compound & symmetry & method & volume [Å^3/atom] \\
\hline
Mn2FeIr2CoAl2 & P-4m2 & HSE06 & 14 \\
TaZn$_{3}$ & P$\bar{6}$m2 & PBEsol & 15 \\
HoOH & F$\bar{4}$3m & r²SCAN & 12 \\
MnCo$_{2}$ & Fd$\bar{3}$m & PBEsol & 12 \\